Formula & Case & Method & Remark & Result \\
\hline
α-cristobalite SiO2(101) with 4.9 single silanols per nm² & etch step (*O)3SiH + HCl(g) → (*O)3SiCl + H2(g) (HCl replacing H), 1.63 nm² cell & transition-state theory on RPBE//r²SCAN+rVV10 & r2SCAN+rVV10 missed its lab check on barriers & log10(r/s⁻¹) for barrier crossing per vacant site from the gas at 1 Torr and 25 °C -27.5; log10(r/s⁻¹) for barrier crossing per vacant site from the gas at 1 Torr and 250 °C -14.6; log10(r/s⁻¹) for barrier crossing per vacant site from the gas at 1 Torr and 600 °C -7.6; log10(k/s⁻¹) for barrier crossing from the adsorbed state at 25 °C -19.9 \\
hydrogen-passivated (2×1) reconstruction of the silicon (001) surface, outside the reaction site & reaction SiH3CH3(g) → SiH2CH3* + H* (dissociative adsorption; SiH2CH3 goes to the Ge atom and H to the Si atom) at the two atoms of one dimer (bare Si and bare Ge), 2.36 nm² cell & transition-state theory on HSE06-D3(BJ)//r²SCAN+rVV10 & r2SCAN+rVV10 missed its lab check on barriers & log10(rate/s⁻¹) per free site from the gas at 1 Torr, 400 °C 3.3; log10(rate/s⁻¹) per free site from the gas at 1 Torr, 600 °C 2.9; log10(rate/s⁻¹) per free site from the gas at 1 Torr, 800 °C 2.8; log10(rate/s⁻¹) per free site from the gas at 1 Torr, 1000 °C 2.7; log10(k/s⁻¹) from the adsorbed state at 400 °C 9.4; log10(k/s⁻¹) from the adsorbed state at 600 °C 9.9 \\
clean Si(001)-(2×1) under +3.0% biaxial strain & reaction Si2H6(g) → Si2H5* + H* (dissociative adsorption) at the two atoms of one dimer (bare Si and bare Si), 2.51 nm² cell & transition-state theory on rev-vdW-DF2//r²SCAN+rVV10 & r2SCAN+rVV10 missed its lab check on barriers & log10(rate/s⁻¹) per free site from the gas at 1 Torr, 400 °C 3.9; log10(rate/s⁻¹) per free site from the gas at 1 Torr, 600 °C 3.4; log10(rate/s⁻¹) per free site from the gas at 1 Torr, 800 °C 3.1; log10(rate/s⁻¹) per free site from the gas at 1 Torr, 1000 °C 2.9; log10(k/s⁻¹) from the adsorbed state at 400 °C 10.5; log10(k/s⁻¹) from the adsorbed state at 600 °C 10.8 \\
Cl-covered Ge(110) & reaction H(g) + Cl* → HCl(g) (abstraction by a radical) at a surface Ge atom, 1.36 nm² cell & transition-state theory on HSE06-D3(BJ)//r²SCAN+rVV10 & r2SCAN+rVV10 missed its lab check on barriers; includes the strain of a crowded layer & log10(rate/s⁻¹) per free site from the gas at 1 Torr, 300 °C 5.3; log10(rate/s⁻¹) per free site from the gas at 1 Torr, 400 °C 5.5 \\